Formula & Space group & System & Functional & Remark & Result \\
\hline
gas-phase dissociation Ti(OiPr)4⁻ → Ti(OiPr)3 + OiPr⁻ & - & - & ωB97M-V//ωB97X-D3(BJ) & not checked against measurements & ΔE_diss(0 K) 2.91 eV \\
TiN(111), with a full layer of O in the places of the next N, and H on one O in three & - & reaction O-[C5H13O2Si]* + MoCl5 → O-MoCl4* + [C5H13O2Si]Cl at a full inhibitor layer of trimethoxy(propyl)silane (bound by Si(nPr)(OMe)3 + H* → SiC5H13O2* + CH4O; 1.8 per nm²), 1.62 nm² cell & optB88-vdW//r2SCAN+rVV10 & not checked against measurements & apparent barrier (transition state vs. separated reactants) 0.47 eV; reaction energy from the separated reactants to the adsorbed products -0.56 eV; net reaction energy with reactants and products at infinite separation -0.10 eV \\
bare Mo(110) & - & ordered monolayer of the phosphonic acid C6H7O3P (R-PO(OH)2 → RPO3* + H2, R = phenyl), 4.09 molecules per nm², 2 per cell & BEEF-vdW on rev-vdW-DF2 geometries & this kind of calculation missed its lab check; such changes were mostly too negative & overlayer-induced change in work function ΔW -1.49 eV \\
α-quartz SiO₂ & P3₂21 & hydrogen-on-oxygen substitution (H_{O}) & HSE06 & this method missed its lab check & maximum stable charge state, q_max 1 e; lowest charge state that is stable -1 e \\
gaseous AlF(NH2)2 & - & name: diamidofluoroaluminium & binary-encounter-Bethe (BEB) theory on Hartree-Fock orbitals with an ωB97M-V threshold & not checked against measurements & electron-impact ionisation rate coefficient for Maxwellian electrons at kT = 2 eV 1.7e-16 m³/s; electron-impact ionisation rate coefficient for Maxwellian electrons at kT = 3 eV 1.4e-15 m³/s; electron-impact ionisation rate coefficient for Maxwellian electrons at kT = 5 eV 9.3e-15 m³/s; electron-impact ionisation rate coefficient for Maxwellian electrons at kT = 10 eV 5.1e-14 m³/s \\
gaseous FeOF2⁺ & - & quartet, cation of: difluorooxoiron & ωB97X-D3(BJ) & a ground state's spin is unsure & zero-point energy 0.180 eV \\
butanal adsorbed on bare monoclinic WO3(001) & - & intact molecule, surface coverage 0.92 nm^-2 & r2SCAN+rVV10 & - & electronic adsorption energy ΔE_ads, exothermic negative -1.42 eV \\
amorphous TiO₂ with 4.1 OH/nm² & - & inhibitor layer of acetylacetone (enol) (bound by Hacac + OH* → C5H7O2* + H2O), surface cell area 1.46 nm² & r2SCAN+rVV10 & this method missed its lab check on layers' densities and losses; one patch of a glass that a learned potential made; sensitive to the site & incremental reaction energy per molecule from 0 to 0.7 molecules per nm² -1.05 eV; incremental reaction energy per molecule from 0.7 to 1.4 molecules per nm² -0.66 eV; incremental reaction energy per molecule from 1.4 to 2 molecules per nm² -0.08 eV; incremental reaction energy per molecule from 2 to 2.7 molecules per nm² 0.13 eV \\
MgO & Fm-3m & F on O's site next to a vacancy of Mg, in its lowest form at each charge & DD-r2SCAN & not checked against measurements & (+/0) defect level above the top of the valence band 1.36 eV; ∂(ε(+1/0) − E_VBM)/∂P -7 meV/GPa; rate of change with pressure of EC − ET for the (+1/0) level 72 meV/GPa \\
the reaction CCHCH2CHCCH2CH2CHO* + O* → CCHCH2CCCH2CH2CHO* + OH* on Ru(0001) & - & - & harmonic transition-state theory on optB88-vdW//rev-vdW-DF2 & the same calculation in rev-vdW-DF2 missed its lab check on barriers & log10 of the forward rate constant in s⁻¹ at 200 °C, per site at unit coverages -0.7; log10 of the forward rate constant in s⁻¹ at 300 °C, per site at unit coverages 1.8; log10 of the forward rate constant in s⁻¹ at 400 °C, per site at unit coverages 3.5; common logarithm of the rate constant of the back reaction in s⁻¹ per site, at 300 °C and unit coverages 1.1 \\
interstitial N at the coincidence interface of B20 CoSi(001) with N-terminated TiN(111) & - & most stable interstitial site, one solute atom per 1.15 nm², matched at 6:15 surface cells, rotated by 0°, TiN strained by 1.5% and -2.4% & r2SCAN & not checked against measurements; an idealized interface, with no sites tried inside the TiN; may not be fully relaxed; the host has moments that may be an artifact; the interface was relaxed in a higher electronic state & segregation energy relative to an interstitial site in bulk CoSi (negative = favourable) -3.18 eV \\
molecular O₂ trapped interstitially in an amorphous In/Ga/Zn oxide, In:Ga:Zn = 1:1:2 & - & at the edge of a void, where it stays an S = 1 O₂ molecule at net charge 0, neither O attached to a metal atom & HISS & a learned potential made the glass; not checked against measurements, and a related check on crystals missed; one site in one model & effective U of the defect 0.95 eV \\
O dangling bond (backed by one Si) near the interface of amorphous SiO₂ on monolayer MoS₂ & - & d_int = 0.5 Å (in a-SiO₂, from interface #1) & HISS & one site in one model; shallow levels aren't counted; includes a wider rearrangement of the stack & lowest-energy charge state when the Fermi level lies at the monolayer MoS₂ valence-band edge 1 e; stable defect charge at EC − EF = 0 in 1L MoS₂ -1 e \\
zircon-type HfSiO₄ & - & aluminum-on-silicon substitution (Al_{Si}), net magnetization 1 μB (q = 0), 0 μB (q = -1) & HISS & the same atoms are lower as another defect; such values missed their lab check & Eem for electron capture at q = 0 (vertical, if radiative) 5.38 eV; E_abs for hole photoemission to the valence band from q = 0 (vertical) 2.83 eV \\
Si substituting for Mo at the coincidence interface of tetragonal MoSi2(110) with TiN(001) & - & one antisite atom per 1.06 nm², 6:12 coincidence of surface cells, 1.7° rotation, TiN strained by 2.7% and -3.8% & r2SCAN & not checked against measurements; an idealized interface, with no sites tried inside the TiN & lowest segregation energy, referenced to a substitutional site in bulk MoSi₂ (negative values favour segregation) -3.78 eV \\
gaseous Cd(OH)2 & - & name: dihydroxocadmium & ωB97X-D3(BJ) & - & Hirshfeld charge on Cd 0.66 e; Hirshfeld group charge of each hydroxido ligand -0.33 e \\
bare RuAl(110) & - & surface Ru atom (bonded to 6 Al and 4 Ru, and to Cl and Mo of the adsorbate; 0.1 Å above the adsorbate-free surface's top heavy atom) beside reacted MoCl5 (split into Cl4Mo (on Al and Ru) and Cl (on Al and Ru)), coverage 1.00 per nm² & r2SCAN ΔSCF on r2SCAN+rVV10 geometries & its lab check passed, but had no case like this; its calibration, in a metal, may not carry over; other products may be lower & BE(Ru 3d5/2) relative to the Fermi edge with single-line experimental calibration 278.76 eV \\
TiN(001)/a-Al₂O₃/TiN(001) (+5.2 O/nm²) & - & O atom (bonded to 3 Al at 1.76 to 2.13 Å; 3.8 Å into the amorphous Al2O3 from the electrode's outer plane) in a stack & LAK ΔSCF on r2SCAN geometries & atoms' shifts narrowly missed their lab check; one small model of the interface; the stack has a lower, rebuilt form; the shift's zero is unsure by a few tenths of an eV & O 1s XPS chemical shift referenced to the average binding energy of amorphous Al₂O₃ sites 3 to 5.5 Å from the metal -0.23 eV \\
unpassivated, adsorbate-free Si(001) surface, 2×1 & - & reaction SiH4(g) → SiH3* + H* (dissociative adsorption) at the two atoms of one dimer (bare Ge and bare Ge), 2.36 nm² supercell & rev-vdW-DF2//r2SCAN+rVV10 & r2SCAN+rVV10 missed its lab check on barriers & energy barrier measured from the adsorbed state 0.67 eV; apparent activation energy (TS relative to the separated reactants) 0.31 eV; Ea,rev 1.62 eV; ΔE‡_overall, largest rise from any state to a subsequent one 0.67 eV \\
gas-phase electron-impact dissociative ionization e + GeH₃(CF₃) → GeH₃⁺ + CF₃ + 2e & - & - & CCSD(T)//ωB97X-D3(BJ) & not checked against measurements & thermochemical threshold at 0 K 11.28 eV \\
gaseous Rh(Me-amd)(CO)⁺ & - & doublet, cation of: carbonyl(N,N'-dimethylacetamidinato)rhodium & ωB97X-D3(BJ) & - & zero-point energy 3.817 eV \\
Si–Si bond cleavage in the SiGe cluster model Si(GeH₃)(SiH₃)(OH)-SiH₃ by HF₂⁻ in aqueous solution & - & associative attack at 1 molar etchant, with 3 more water molecules included explicitly & ωB97M-V/SMD//B3LYP-D4 & this method missed its lab check; the change with temperature is unreliable; rough, as its top isn't a saddle & effective activation Gibbs energy at 80 °C (maximum rise above the lowest preceding minimum, reactants included) 81.1 kJ/mol; common logarithm of the transition-state theory (TST) rate per bond per second in 1 molar etchant at 80 °C 0.9 \\
distorted cubic TaN(100) without adsorbates & - & surface N atom (bonded to 4 Ta, and to Si of the adsorbate; 0.4 Å above the adsorbate-free surface's top heavy atom) beside reacted SiMe3(NMe2) (split into C3H9Si (on N) and C2H6N (on Ta)), coverage 0.65 × 10¹⁴ cm⁻² & PBEsol ΔSCF on r2SCAN+rVV10 geometries & its lab check passed, but had no case like this; the thin slab distorts; the surface is metastable, as it has a lower form; the slab is probably too thin, so it may be 0.4 eV off; other products may be lower & BE(N 1s) relative to the Fermi edge with single-line experimental calibration 398.24 eV; nitrogen 1s core-electron binding energy shift (ΔCEBE) from the same level in the substrate -0.39 eV \\
Rh3Te2 & Cmcm & r2SCAN structure, axes a < c < b & r2SCAN & - & resistivity–mean free path product for transport along a, constant-λ approximation 10.2 ×10⁻¹⁶ Ω m²; product of bulk resistivity and electron mean free path for current along b, with constant mean free path 23.2 ×10⁻¹⁶ Ω m²; ρλ along the c axis at constant λ 24.0 ×10⁻¹⁶ Ω m²; resistivity-mean free path product ρλ in the constant-λ approximation (from the orientationally averaged conductivity) 16.4 ×10⁻¹⁶ Ω m² \\
interstitial O in a non-crystalline In-Ga-Zn mixed oxide (In:Ga:Zn = 2:1:1 by moles of metal) & - & at a site where it rests at charge 0 as a peroxide ion, with O bonded to Zn at 2.06 Å, In at 2.18 Å, In at 2.40 Å, and O bonded to In at 2.16 Å, In at 2.19 Å, Zn at 2.28 Å & HSE06 (relaxed in HSE06) & a learned potential made the glass; not checked against measurements, and a related check on crystals missed; one site in one model & effective U of the defect -0.61 eV \\
bare Co(0001) & - & C atom (in C2H6N; bonded to 3 H and N; one of 2 alike) of the adsorbed product of the step SiMe3* → SiMe2* + Me* (earlier: SiMe3(NMe2) dissociates at its bond to NMe2), coverage 1.19 per nm² & r2SCAN+rVV10 & the product may have lower forms & carbon–hydrogen bond length 1.10 Å; carbon–nitrogen bond length 1.47 Å; height above the topmost non-hydrogen atom of the adsorbate-free surface 2.6 Å \\
reaction Rh(CH₂CHCH₂)* + O* → Rh* + CH₂CH(CH₂)O* on Rh(211) & - & - & r2SCAN+rVV10//rev-vdW-DF2 & this method puts whole depositions too far uphill; the slab's lower magnetic state isn't used & energy of reaction with all species adsorbed separately 1.31 eV \\
Ba-substituted perovskite SrTiO₃ (1 Ba on Sr sites per 4 formula units) & - & (111) layer, in-plane strain εxx = εyy = +2%, Pm space group & HSE06 on r2SCAN+rVV10 geometries & not checked against measurements; for one orientation of the dopants & calculated bandgap energy 3.68 eV \\
theta-Al₂O₃ & - & silicon-on-aluminum substitution adjacent to an oxygen vacancy (Si_{Al}–V_{O}), lowest-energy configuration for each charge state & HSE06 & not checked against measurements & (0/-) defect level above the top of the valence band 6.01 eV; ∂(ε(0/-1) − E_VBM)/∂P 17 meV/GPa; rate of change with pressure of EC − ET for the (0/-1) level 29 meV/GPa \\
gas-phase oxygen transfer Pt(CH3)2(cod) + N2O → PtO(CH3)2(cod) + N2 & - & cod: 1,5-cyclooctadiene & transition-state theory with Eckart tunneling on ωB97M-V//ωB97X-D3(BJ) & this method missed its lab check on rates & log10 of the ratio of reaction rate to collision rate at 100 °C in the high-pressure limit -31.1; log10 of the ratio of reaction rate to collision rate at 200 °C in the high-pressure limit -25.2; log10 of the ratio of reaction rate to collision rate at 300 °C in the high-pressure limit -21.4; log10 of the ratio of reaction rate to collision rate at 400 °C in the high-pressure limit -18.7 \\
F⁻ production by DEA to gas-phase AsOF with AsO as the neutral fragment & - & - & PBE0-D3(BJ)//ωB97X-D3(BJ) & not checked against measurements & thermochemical threshold at 0 K 1.51 eV \\
amorphous indium zinc oxide with an atomic In:Zn ratio of 2:1 & - & Zn atom (bonded to 4 O; 3.63 Å from the defect) at interstitial H (charge -1; as H on metal; nearest metals In at 1.8 Å, In at 1.9 Å, Zn at 2.9 Å, In at 3.0 Å and Zn at 3.4 Å) & LAK on r2SCAN geometries & such values missed their lab check; a learned potential made the glass; usually not the lowest form at this charge; the sign means little, as η is near 1 & ⁶⁷Zn C_Q 24.4 MHz \\